Simulation summary

At the SevenNet-l3i5 (machine-learned potential) level, AgInZr (P63/mmc, #194) shows a bulk modulus B of 104 GPa.
According to rev-vdW-DF2, AlGaIn2Se4 (C2, #5) (remark: doubtful: the cell and its end members may not have kept one structure) has a formation energy referenced to the C2/c phases of InGaSe2 and InAlSe2 of 1.595 meV/atom.